First-principles data

Compound	Symmetry	Case	Functional	Remark	Result
W(110) (clean surface)	-	surface W atom (bonded to H and 10 W, and to B of the adsorbate; level with the adsorbate-free surface's top heavy atom; one of 3 alike) beside the adsorbed product of the step BH3 → BH2* + H*, at a coverage of 0.88/nm²	r2SCAN on r2SCAN+rVV10 geometries	the product may have lower forms	initial-state Bader charge of W (no core hole) 0.20 e; Bader charge on W in the core-hole state, including the charge of the hole -0.40 e; range (max − min) of W 4f7/2 shifts over like atoms in the initial-state approximation 0.10 eV
monoclinic HfO2	P21/c	Sr on Hf's site next to W on Hf's site, charge 0, atom: W with 7 O at 1.83 to 2.25 Å, part of the defect	DFT-r2SCAN	-	ground-state partial charge on tungsten from Bader analysis 3.02 e
an extra W atom in organosilicate glass (SiCOH) with one methyl group to three Si	-	charge 0, mean over cells' lowest sites	DFT-r2SCAN	the glass is a bond-switching model	net atomic charge of W from Bader analysis 1.57 e; total magnetization 2 μ_B